DFT results

CaGa$_2$TiO$_6$ (R3) was studied in MACE-MPA-0 (machine-learned potential), where its shear modulus (Hill average) equals 54.03 GPa, its Young's modulus (Hill average) equals 145.2 GPa, its elastic constant C11 equals 266.8 GPa, its elastic constant C12 equals 150.4 GPa, its elastic constant C13 equals 85.11 GPa and its elastic constant C33 equals 232.8 GPa.
Within PBEsol, FeNi$_2$HgN (P4/mmm) is found to have a shear modulus (Hill average) of 79.81 GPa, a Young's modulus (Hill average) of 212.1 GPa, an elastic constant C11 of 312.6 GPa, an elastic constant C12 of 150.2 GPa, an elastic constant C13 of 144.7 GPa and an elastic constant C33 of 356.8 GPa.
HfZrN2O (I4mm) was studied in PBEsol, where its shear modulus (Hill average) equals 41.08 GPa, its Young's modulus (Hill average) equals 113.7 GPa, its elastic constant C11 equals 200.0 GPa, its elastic constant C12 equals 139.1 GPa and its elastic constant C13 equals 132.1 GPa.
IrRhIn$_2$ (P4/mmm) was studied in SevenNet-0 (machine-learned potential), where its shear modulus (Hill average) equals 34.06 GPa, its Young's modulus (Hill average) equals 95.72 GPa, its elastic constant C11 equals 226.8 GPa, its elastic constant C12 equals 120.1 GPa, its elastic constant C13 equals 157.3 GPa and its elastic constant C33 equals 190.2 GPa.
In3GaP3Sb (Cm) was studied in PBEsol, where its shear modulus (Hill average) equals 29.98 GPa, its Young's modulus (Hill average) equals 77.24 GPa, its Poisson's ratio (Hill average) equals 0.288, its Vickers hardness (empirical estimate) equals 4.527 GPa, its longitudinal speed of sound in a polycrystal equals 4.481 km/s and its transverse speed of sound in a polycrystal equals 2.445 km/s.
InPS$_2$Se$_2$ (P1) was studied in r²SCAN, where its shear modulus (Hill average) equals 12.35 GPa, its Young's modulus (Hill average) equals 30.92 GPa, its Poisson's ratio (Hill average) equals 0.252, its longitudinal speed of sound in a polycrystal equals 3.138 km/s and its transverse speed of sound in a polycrystal equals 1.806 km/s.
Within PET-OMat-S (machine-learned potential), ScAlSi (I4/mmm) is found to have a shear modulus (Hill average) of 49.94 GPa, a Young's modulus (Hill average) of 127.2 GPa, an elastic constant C11 of 153.2 GPa, an elastic constant C12 of 79.88 GPa, an elastic constant C13 of 39.93 GPa and an elastic constant C33 of 216.6 GPa.
Ba$_2$SrSeO$_6$ (Fm$\bar{3}$m) was studied in PET-OMAD-S (machine-learned potential), where its shear modulus (Hill average) equals 56.54 GPa, its Young's modulus (Hill average) equals 145.3 GPa, its elastic constant C11 equals 224.0 GPa, its elastic constant C12 equals 57.16 GPa, its elastic constant C44 equals 43.38 GPa and its Poisson's ratio (Hill average) equals 0.285.
Within SevenNet-l3i5 (machine-learned potential), Al$_2$PAsO$_8$ (Cmmm) is found to have a shear modulus (Hill average) of 141.1 GPa, a Young's modulus (Hill average) of 347.9 GPa, a Poisson's ratio (Hill average) of 0.233, a longitudinal speed of sound in a polycrystal of 9.457 km/s, a transverse speed of sound in a polycrystal of 5.580 km/s and an elastic Debye temperature of 891.9 K.
Within r²SCAN, Rb$_3$NbO$_4$ (I4/mmm) is found to have a shear modulus (Hill average) of 30.98 GPa, a Young's modulus (Hill average) of 79.80 GPa, an elastic constant C11 of 126.9 GPa, an elastic constant C12 of 52.46 GPa and an elastic constant C13 of 35.12 GPa.
SrPt$_2$Hg$_3$ (P6/mmm) was studied in SevenNet-l3i5 (machine-learned potential), where its shear modulus (Hill average) equals 20.65 GPa, its Young's modulus (Hill average) equals 56.93 GPa, its elastic constant C11 equals 88.92 GPa, its elastic constant C12 equals 60.82 GPa, its elastic constant C13 equals 71.83 GPa and its elastic constant C33 equals 145.0 GPa.
Within PBEsol, Na2AgTlBr6 (R3) is found to have a shear modulus (Hill average) of 6.74 GPa, a Young's modulus (Hill average) of 18.62 GPa, an elastic constant C11 of 34.94 GPa, an elastic constant C12 of 22.41 GPa, an elastic constant C13 of 21.19 GPa and an elastic constant C33 of 34.65 GPa.
Within LDA, Ti$_2$HgCl$_4$ (C2/m) is found to have a shear modulus (Hill average) of 14.59 GPa, a Young's modulus (Hill average) of 36.97 GPa, a Poisson's ratio (Hill average) of 0.267, a longitudinal speed of sound in a polycrystal of 3.142 km/s and a transverse speed of sound in a polycrystal of 1.772 km/s.
CaMg$_4$Ge$_3$ (P4/mmm) was studied in PET-OMAD-S (machine-learned potential), where its shear modulus (Hill average) equals 18.51 GPa, its Young's modulus (Hill average) equals 49.34 GPa, its elastic constant C11 equals 96.17 GPa, its elastic constant C12 equals 15.10 GPa, its elastic constant C13 equals 31.48 GPa and its elastic constant C33 equals 94.51 GPa.
CsLiZnO2 (P3m1) was studied in MACE-MPA-0 (machine-learned potential), where its shear modulus (Hill average) equals 32.49 GPa, its Young's modulus (Hill average) equals 82.26 GPa, its elastic constant C11 equals 107.5 GPa, its elastic constant C12 equals 36.33 GPa, its elastic constant C13 equals 28.29 GPa and its elastic constant C33 equals 127.0 GPa.
Within PET-OMat-S (machine-learned potential), Ca$_2$HfZrSb$_4$ (P2/m) is found to have a shear modulus (Hill average) of 26.42 GPa, a Young's modulus (Hill average) of 68.56 GPa, a Poisson's ratio (Hill average) of 0.298, a longitudinal speed of sound in a polycrystal of 3.861 km/s, a transverse speed of sound in a polycrystal of 2.072 km/s and an elastic Debye temperature of 226.2 K.
Within PET-OMat-S (machine-learned potential), AgLa3N3 (P4/mmm, #123) is found to have a shear modulus (Hill average) of 51.17 GPa, a Young's modulus (Hill average) of 131.8 GPa, an elastic constant C11 of 166.9 GPa, an elastic constant C12 of 75.00 GPa, an elastic constant C13 of 63.48 GPa and an elastic constant C33 of 192.8 GPa.
Pb$_3$SSe$_2$ (P$\bar{3}$m1) was studied in PBEsol, where its shear modulus (Hill average) equals 30.99 GPa, its Young's modulus (Hill average) equals 78.41 GPa, its elastic constant C11 equals 95.16 GPa, its elastic constant C12 equals 28.50 GPa and its elastic constant C13 equals 43.43 GPa.
PdPt$_5$Cu$_2$ (I4/mmm) was studied in EAM (force field), where its shear modulus (Hill average) equals 72.88 GPa, its Young's modulus (Hill average) equals 199.7 GPa, its highest zone-centre vibration of the computed cell equals 221.5 cm⁻¹, its energy of mixing from Pd3Cu and Pt3Cu in the Pm-3m structure equals 11.61 meV/atom, its Poisson's ratio (Hill average) equals 0.370 and its longitudinal speed of sound in a polycrystal equals 4.423 km/s.
Within SevenNet-0 (machine-learned potential), ZnTiTeO$_6$ (P312) is found to have a shear modulus (Hill average) of 38.63 GPa, a Young's modulus (Hill average) of 104.1 GPa, an elastic constant C11 of 228.9 GPa, an elastic constant C12 of 117.7 GPa, an elastic constant C13 of 62.10 GPa and an elastic constant C33 of 138.2 GPa.
Li$_2$AgAs (P6$_3$/mmc) was studied in PET-OMat-S (machine-learned potential), where its shear modulus (Hill average) equals 24.08 GPa, its Young's modulus (Hill average) equals 61.44 GPa, its elastic constant C11 equals 101.8 GPa, its elastic constant C12 equals 55.84 GPa, its elastic constant C13 equals 5.92 GPa and its elastic constant C33 equals 86.12 GPa.
Within PBEsol, ordered SnS$_{0.6}$Se$_{0.4}$ (C2/m) is found to have a shear modulus (Hill average) of 32.23 GPa, a Young's modulus (Hill average) of 81.72 GPa, a Poisson's ratio (Hill average) of 0.268, a longitudinal speed of sound in a polycrystal of 4.221 km/s, a transverse speed of sound in a polycrystal of 2.377 km/s and an elastic Debye temperature of 270.5 K.
ordered In$_{0.25}$Ga$_{0.75}$Sb (P3m1) was studied in PBEsol, where its shear modulus (Hill average) equals 25.26 GPa, its Young's modulus (Hill average) equals 64.47 GPa, its elastic constant C11 equals 83.19 GPa, its elastic constant C12 equals 33.43 GPa, its elastic constant C13 equals 24.43 GPa and its elastic constant C33 equals 101.1 GPa.
Cd$_2$ZnSe$_2$Te (I$\bar{4}$m2) was studied in PET-OMat-S (machine-learned potential), where its shear modulus (Hill average) equals 16.59 GPa, its Young's modulus (Hill average) equals 44.16 GPa, its elastic constant C11 equals 72.10 GPa, its elastic constant C12 equals 21.98 GPa, its elastic constant C13 equals 36.31 GPa and its elastic constant C33 equals 59.31 GPa.